Calculated properties

normal spinel magnesium aluminate, oxygen-site nitrogen, Δμi = 0 for all elements, relative to the elemental phases
functional: r²SCAN with HSE06 band edges
remark: not checked against measurements
energy of defect formation with the Fermi level at the gap centre: 5.46 eV
most stable charge state with the Fermi level at midgap: -1 e

tetragonal (P42/nmc) Hf0.5Zr0.5O2 with Sc on 6.25% of the cation sites and compensating vacancies on 1.56% of the O sites, clamped to the polar phase's (001) plane at -1% biaxial strain, in its own lowest orientation, one quasi-random Hf15Zr15Sc2O63 cell
functional: r²SCAN+rVV10
average effective coordination number of O: 3.4
average length of bonds to O: 2.142 angstrom

bare Cu(111) versus amorphous Si3N4 with 4.3 NH2 and 4.3 NH per nm², initial uptake of tetrakis(tert-butoxo)hafnium after the inhibitor acetic acid (100 Pa; a layer with a one-molecule gap in each cell wherever it stays), precursor at 10 Pa
functional: transition-state theory on rev-vdW-DF2//r²SCAN+rVV10 (no better than guessing on published processes)
remark: this method missed its lab check on sticking probabilities; first steps on ideal surfaces, not a film's selectivity; one patch of a glass that a learned potential made; the limits are for a further step that takes 1 s or no time; the slab has a lower form; this approach missed its lab check on selectivity; uptake on Cu(111) is rough
lower bound on the base-10 logarithm of the uptake rate on Cu(111) relative to Si3N4 at 350 °C: 13.0
upper limit of the log10 uptake-rate ratio Cu(111)/Si3N4 at 350 °C: 17.3

amorphous indium gallium zinc oxide with an atomic ratio of In:Ga:Zn = 4:2:3, Ga atom (bonded to 4 O at 1.81 to 1.90 Å), undefected host, quenched structure no. 1
functional: r²SCAN with semicore states
remark: such values missed their lab check; a learned potential made the glass; the sign means little, as η is near 1
nuclear quadrupole coupling constant C_Q of ⁷¹Ga: -9.3 MHz

one Au atom on defect-free freestanding single-layer 1T-TiS2
functional: RPBE on r²SCAN+rVV10 geometries
remark: the same calculation in r2SCAN+rVV10 missed its lab check
binding strength at the deepest site, measured from the isolated atom (positive if bound): 0.87 eV
saddle-point energy for passing through, measured from the free-atom limit: 1.25 eV

amorphous indium gallium zinc oxide with an atomic ratio of In:Ga:Zn = 1:2:1, O atom (neighbours Ga at 1.96 Å (which has 5 O), In at 2.07 Å (5 O), In at 2.12 Å (6 O); 3.97 Å from the defect) at an O vacancy (charge 0; the missing O was bonded to 2 Ga and 1 Zn; nearest metals Zn at 1.6 Å, Ga at 1.6 Å, Ga at 1.6 Å, Ga at 3.1 Å and Ga at 3.3 Å)
functional: HSE06 ΔSCF on r²SCAN geometries
remark: not checked against measurements; a learned potential made the glass
O 1s chemical shift in binding energy, referenced to the average of all O sites in the defect-free film: -0.86 eV

RuCl2 adsorbed on the Ru(0001) surface
functional: rev-vdW-DF2
nearest-neighbor distance from adsorbate Ru to surface Ru: 2.36 angstrom
d_min(Cl–Ru), adsorbate Cl to surface Ru: 2.42 angstrom
maximum Ru–Cl bond distance in the adsorbate: 2.32 angstrom

amorphous SiO2 surface with 4.1 OH groups per nm², band of the umbrella of CH3 bonded to Si (2 modes per cell) at the reacting site after the step O-H* + SiMe3(NMe2) → O-SiMe2(NMe2)* + CH4, 1.5 nm² supercell
functional: rev-vdW-DF2
remark: such values missed their lab check in r2SCAN+rVV10; one small patch, and a learned potential made the glass; the product may have lower forms
harmonic vibrational frequency (intensity-weighted average): 1256 cm⁻¹

O-adsorbed Si-terminated CoSi2(111) surface of the fluorite phase, 1 O atom per cell, as-cut spacing of 0.77 Å from the top layer to the (Co) layer below, A = 147 Å² per surface cell
functional: DFT-r2SCAN
average Co-O bonding distance, added atoms to substrate atoms: 1.93 angstrom
average Si-O bonding distance, added atoms to substrate atoms: 1.60 angstrom

(CH3)3CN(ads) on tetragonal MoSi2(112), Si termination, 1.65 nm² surface supercell
functional: rev-vdW-DF2
remark: not checked against measurements
average formation energy per adsorbate at a coverage of 0.6 nm⁻², relative to gas-phase CH4, NH3 and H2: 1.71 eV
average formation energy per adsorbate at a coverage of 1.2 nm⁻², relative to gas-phase CH4, NH3 and H2: 1.72 eV
average formation energy per adsorbate at a coverage of 1.8 nm⁻², relative to gas-phase CH4, NH3 and H2: 1.77 eV
average formation energy per adsorbate at a coverage of 2.4 nm⁻², relative to gas-phase CH4, NH3 and H2: 1.79 eV
average formation energy per adsorbate at a coverage of 3.0 nm⁻², relative to gas-phase CH4, NH3 and H2: 2.05 eV
average formation energy per adsorbate at a coverage of 3.6 nm⁻², relative to gas-phase CH4, NH3 and H2: 2.28 eV

Te-substituted Ge (Fd-3m, dopant site fraction 3.12%, dopant density 1.4×10²¹ cm⁻³), periodic dopants in charge state q = 0, undoped lattice parameters from r2SCAN, w/o SOC, CB edge taken as Ec(L)
functional: LAK on r²SCAN geometries
remark: the same calculation in HSE06 missed its lab check; the sampled k-points may miss some valleys
increase in the absorption threshold energy on adding the same number of electrons to the undoped host in jellium: 0.605 eV
optical effective mass for the same electron doping modelled by a uniform neutralising background instead of dopants: 0.258 m₀
bare plasma frequency ωp of the dopant-free host with equally many electrons in jellium: 3.82 eV

bare Ir(111), C atom (bonded to 3 H and N; one of 3 alike) of intact adsorbed NMe3, coverage 0.98 per nm²
functional: r²SCAN ΔSCF on r²SCAN+rVV10 geometries
remark: not checked against measurements
core-level C 1s binding-energy shift (relative to C bonded to 3 H and N in gaseous NMe3, after adding the adsorbate-free surface's work function): -0.45 eV
initial-state part of the C 1s shift (relative to C bonded to 3 H and N in gaseous NMe3, after adding the adsorbate-free surface's work function): 1.99 eV
final-state (screening) part of the C 1s shift (relative to C bonded to 3 H and N in gaseous NMe3, after adding the adsorbate-free surface's work function): -2.44 eV

fcc Cu(111) / Ca-terminated CrB-type CaSi(010) junction, lowest layer listed first, 6 and 2 surface cells matched, strain within 1.9%, close-packed rows parallel
functional: RPBE
remark: the same calculation in r2SCAN missed its lab check; an idealized interface; a lower structure may exist
work of adhesion between the lower Cu and the upper CaSi: 1.00 J/m2

amorphous indium gallium zinc oxide with an atomic ratio of In:Ga:Zn = 1:4:1, O atom (neighbours Ga at 1.84 Å (which has 5 O), Zn at 1.99 Å (4 O), In at 2.20 Å (6 O), In at 2.52 Å (6 O); 3.57 Å from the defect) at interstitial H (charge -1; as H on metal; nearest metals Ga at 1.6 Å, Ga at 2.2 Å, Ga at 3.2 Å, Ga at 3.3 Å and In at 3.4 Å)
functional: LAK ΔSCF on r²SCAN geometries
remark: not checked against measurements; a learned potential made the glass; usually not the lowest form at this charge; includes a lasting rearrangement of the glass; without the cell's charged background, about 0.2 eV higher per unit of positive charge
O 1s chemical shift in binding energy, referenced to the average of all O sites in the defect-free film: -0.51 eV

reaction Ru(CH3C(O)CC(CH3)O)(acac)(CO)2* → Ru(acac)(CO)2* + CH3C(O)CC(CH3)O* on Al-terminated RuAl(100), acac: acetylacetonate
functional: RPBE//rev-vdW-DF2
remark: this method puts whole depositions too far uphill; a bond is so stretched that an adsorbate may be little more than its pieces
ΔE_rxn (species adsorbed separately): -1.41 eV

vapor-phase elimination of atomic F from CF3SO3H to give CF2SO2OH, parent molecule: trifluoromethanesulfonic acid
functional: PBE0-D3(BJ)//ωB97X-D3(BJ)
remark: not checked against measurements
bond dissociation energy (BDE) at 0 K: 5.06 eV